DFT results

Q: What does PBEsol give for CaBiAsO6 in P312, no. 149 (-1% biaxial strain in the (11-20) plane)?
A: The average volume per atom is 12.9 Å³/atom.

Q: What does PET-OMat-S (machine-learned potential) give for RbScTe2 in R-3m, no. 166 (+1% uniaxial strain along [1-100])?
A: The average volume per atom is 34.9 Å³/atom.